DFT results

r2SCAN with half a core hole predicts that an O atom (neighbours Zn at 1.93 Å (which has 3 O), Zn at 1.99 Å (4 O), Zn at 2.03 Å (4 O), Zn at 2.04 Å (4 O)) in amorphous 2:1:3 indium-gallium-zinc oxide (defect-free, quenched sample 7, 1 eV broadening, energy scale calibrated to ZnO's measured peak) (remark: such values missed their lab check; a learned potential made the glass) has an oxygen K-edge XAS onset (0.25 Mb cross-section threshold) of 532.07 eV, an absorption-weighted mean photon energy ⟨E⟩ at the O K edge from 528 to 548 eV of 538.54 eV, a 1st peak energy in O K-XANES (of 2 peaks) of 535.0 eV and an energy of the 2nd of 2 maxima in the oxygen K-edge X-ray absorption spectrum of 537.2 eV.
PBEsol ΔSCF on r2SCAN geometries gives a vacancy on the Zn sublattice in SeZn (charge -2, atom: Se with 3 Zn at 2.38 Å, 2.3 Å from the defect) (remark: such values missed their lab check, which had only other elements) a Se 3d core-level shift relative to the perfect crystal of -1.25 eV.